oxygen-deficient Ga-doped rutile TiO2 (2 Ti-site Ga and 1 O vacancy in 12 f.u.), lowest arrangement found, stress-free, space group Pmm2, the ideal rutile cell's axes a ≤ b; DFT (PBEsol) (remark: the same calculation in PBEsol on the r2SCAN+rVV10 structure missed its lab check; its symmetry isn't settled); aa component of the electronic dielectric tensor 6.29; ion-clamped dielectric constant along b 6.29; ε∞ (E ∥ c) 7.57
4-formula-unit SrTiO3 perovskite supercell with 1 Ba substituted for Sr, (001) film clamped to the lattice of SrRuO3, space group Pm, pseudocubic axes a ≤ b; DFT (PBEsol) (remark: the same calculation in PBEsol on the r2SCAN+rVV10 structure missed its lab check; for one orientation of the dopants); aa component of the electronic dielectric tensor 6.28; ion-clamped dielectric constant along b 6.28; ε∞ (E ∥ c) 5.97
perovskite GdScO3, (001) film at -2% biaxial strain, space group P21/m, pseudocubic axes a ≤ b; PBEsol on r2SCAN+rVV10 geometries (remark: this method missed its lab check); aa component of the electronic dielectric tensor 4.95; ion-clamped dielectric constant along b 4.68; ε∞ (E ∥ c) 4.95
rutile TiO2, (001) film strained 25% of the way to the lattice of WO2, space group I-4, the ideal rutile cell's axes a ≤ b; DFT (PBEsol) (remark: the same calculation in PBEsol on the r2SCAN+rVV10 structure missed its lab check); aa component of the electronic dielectric tensor 6.84; ion-clamped dielectric constant along b 6.84; ε∞ (E ∥ c) 8.61
TiO2 in the rutile structure with Sn occupying 3 of the Ti sites in 8 formula units, single SQS, zero stress, space group C2, ideal rutile axes with a ≤ b; DFT (PBEsol) (remark: the same calculation in PBEsol on the r2SCAN+rVV10 structure missed its lab check; functionals give different space groups); aa component of the electronic dielectric tensor 5.81; ion-clamped dielectric constant along b 5.81; ε∞ (E ∥ c) 6.87
Al-substituted anatase TiO2 with 2 Al on the Ti sublattice and 1 vacancy on the O sublattice per 8 f.u., lowest arrangement found, (101) film at -2% biaxial strain, space group P-1, the ideal anatase cell's axes; DFT (PBEsol) (remark: the same calculation in PBEsol on the r2SCAN+rVV10 structure missed its lab check; the anatase cell is partly reconstructed; functionals give different space groups; for one orientation of the dopants); aa component of the electronic dielectric tensor 5.47; ion-clamped dielectric constant along b 5.54; ε∞ (E ∥ c) 5.60
perovskite-phase CaTiO3 with 2 gallium substituted for titanium and 1 oxygen vacancy for every 8 formula units, most stable configuration found, stress-free, Pm symmetry, pseudocubic setting (a ≤ b ≤ c); PBEsol on r2SCAN+rVV10 geometries (remark: this method missed its lab check); aa component of the electronic dielectric tensor 5.67; ion-clamped dielectric constant along b 5.63; ε∞ (E ∥ c) 5.65
anatase (TiO2)_8 containing 1 substitutional C at Ti positions, stress-free, space group P1, the ideal anatase cell's axes a ≤ b; PBEsol on r2SCAN+rVV10 geometries (remark: this method missed its lab check); aa component of the electronic dielectric tensor 6.12; ion-clamped dielectric constant along b 5.56; ε∞ (E ∥ c) 5.49
4-formula-unit SrTiO3 perovskite supercell with 3 Ba substituted for Sr, lowest arrangement found, (001) film at -3% biaxial strain, space group P4mm, pseudocubic axes a ≤ b; PBEsol on r2SCAN+rVV10 geometries (remark: this method missed its lab check; for one orientation of the dopants); aa component of the electronic dielectric tensor 6.19; ion-clamped dielectric constant along b 6.19; ε∞ (E ∥ c) 5.24
rutile TiO2 with 1 Al for Ti and 1 F for O in 8 formula units, lowest arrangement found, (001) film at +2% biaxial strain, space group Cm, the ideal rutile cell's axes a ≤ b; PBEsol on r2SCAN+rVV10 geometries (remark: this method missed its lab check); aa component of the electronic dielectric tensor 6.06; ion-clamped dielectric constant along b 6.06; ε∞ (E ∥ c) 7.32
perovskite-type SrTiO3, I4cm phase, (001) film, biaxial strain of -2%, a ≤ b in pseudocubic notation; DFT (PBEsol) (remark: the same calculation in PBEsol on the r2SCAN+rVV10 structure missed its lab check); aa component of the electronic dielectric tensor 6.22; ion-clamped dielectric constant along b 6.22; ε∞ (E ∥ c) 5.75
rutile TiO2 with 1 Ca for Ti and 2 Ta for Ti in 8 formula units, lowest arrangement found, stress-free, space group Cm, the ideal rutile cell's axes a ≤ b; DFT (PBEsol) (remark: the same calculation in PBEsol on the r2SCAN+rVV10 structure missed its lab check); aa component of the electronic dielectric tensor 5.99; ion-clamped dielectric constant along b 5.99; ε∞ (E ∥ c) 6.70
anatase TiO2 with 2 Gd for Ti and 1 O vacancy in 12 formula units, lowest arrangement found, stress-free, space group P1, the ideal anatase cell's axes a ≤ b; DFT-LDA (remark: the same calculation in PBEsol on the r2SCAN+rVV10 structure missed its lab check; the anatase cell is partly reconstructed); aa component of the electronic dielectric tensor 6.01; ion-clamped dielectric constant along b 5.81; ε∞ (E ∥ c) 6.08
perovskite SrTiO3, (111) film clamped to the lattice of SrVO3, space group P-1, pseudocubic axes a ≤ b ≤ c; DFT (PBEsol) (remark: the same calculation in PBEsol on the r2SCAN+rVV10 structure missed its lab check); aa component of the electronic dielectric tensor 6.29; ion-clamped dielectric constant along b 6.30; ε∞ (E ∥ c) 6.29
8-formula-unit CaTiO3 perovskite supercell with 1 Zr substituted for Ti, stress-free, space group P1, pseudocubic axes a ≤ b ≤ c; DFT (PBEsol) (remark: the same calculation in PBEsol on the r2SCAN+rVV10 structure missed its lab check); aa component of the electronic dielectric tensor 5.88; ion-clamped dielectric constant along b 5.89; ε∞ (E ∥ c) 5.83
anatase TiO2 with 3 Ga for Ti and 1 interstitial Ga in 16 formula units, lowest arrangement found, stress-free, space group P1, the ideal anatase cell's axes a ≤ b; PBEsol on r2SCAN+rVV10 geometries (remark: this method missed its lab check); aa component of the electronic dielectric tensor 6.10; ion-clamped dielectric constant along b 6.14; ε∞ (E ∥ c) 5.72
perovskite SrTiO3 with 1 Zn and 2 Ta both substituting for Ti per 4 formula units, stress-free P1 cell, most stable ordering found, pseudocubic frame with a ≤ b ≤ c; DFT (PBEsol) (remark: the same calculation in PBEsol on the r2SCAN+rVV10 structure missed its lab check); aa component of the electronic dielectric tensor 5.14; ion-clamped dielectric constant along b 5.11; ε∞ (E ∥ c) 5.15
oxygen-deficient Pb-doped rutile TiO2 (1 Ti-site Pb and 1 O vacancy in 12 f.u.), lowest-energy configuration found, zero stress, space group Pm, axes of the ideal rutile cell with a ≤ b; PBEsol on r2SCAN+rVV10 geometries (remark: this method missed its lab check; the rutile cell is partly reconstructed; the rutile cell can't hold a distortion that may lower it); aa component of the electronic dielectric tensor 6.82; ion-clamped dielectric constant along b 6.82; ε∞ (E ∥ c) 7.85
perovskite SrTiO3 with 1 substitutional Ga_Ti and 1 interstitial H in 8 formula units, stress-free P1 cell, most stable ordering found, pseudocubic frame with a ≤ b ≤ c; DFT (PBEsol) (remark: the same calculation in PBEsol on the r2SCAN+rVV10 structure missed its lab check); aa component of the electronic dielectric tensor 5.78; ion-clamped dielectric constant along b 5.59; ε∞ (E ∥ c) 5.87
(In, H) co-doped rutile TiO2 (2 Ti-site In and 2 interstitial H in 8 f.u.), lowest arrangement found, stress-free, space group Ima2, the ideal rutile cell's axes a ≤ b; DFT-LDA (remark: the same calculation in PBEsol on the r2SCAN+rVV10 structure missed its lab check); aa component of the electronic dielectric tensor 5.97; ion-clamped dielectric constant along b 5.97; ε∞ (E ∥ c) 6.47
Ruddlesden–Popper (RP) compound Sr3Hf2O7, C2/c film, (001) orientation, biaxial strain of -2%, a ≤ b along the ideal Ruddlesden-Popper axes; DFT-LDA (remark: the same calculation in PBEsol on the r2SCAN+rVV10 structure missed its lab check); aa component of the electronic dielectric tensor 4.25; ion-clamped dielectric constant along b 4.25; ε∞ (E ∥ c) 4.29
rutile TiO2 with 1 In for Ti and 1 interstitial H in 8 formula units, lowest arrangement found, stress-free, space group P1, the ideal rutile cell's axes a ≤ b; DFT-LDA (remark: the same calculation in PBEsol on the r2SCAN+rVV10 structure missed its lab check); aa component of the electronic dielectric tensor 6.63; ion-clamped dielectric constant along b 6.66; ε∞ (E ∥ c) 7.47
anatase TiO2 with 2 Dy for Ti and 1 O vacancy in 16 formula units, lowest arrangement found, stress-free, space group Pm, the ideal anatase cell's axes a ≤ b; DFT-LDA (remark: the same calculation in PBEsol on the r2SCAN+rVV10 structure missed its lab check; the anatase cell is probably only metastable); aa component of the electronic dielectric tensor 6.25; ion-clamped dielectric constant along b 5.94; ε∞ (E ∥ c) 5.65
Ruddlesden-Popper Sr2TiO4 supercell (4 f.u.) in which Ca replaces 4 of the Sr atoms, lowest arrangement found, stress-free, space group P-421m, the ideal Ruddlesden-Popper cell's axes a ≤ b; DFT (PBEsol) (remark: the same calculation in PBEsol on the r2SCAN+rVV10 structure missed its lab check); aa component of the electronic dielectric tensor 5.13; ion-clamped dielectric constant along b 5.13; ε∞ (E ∥ c) 4.82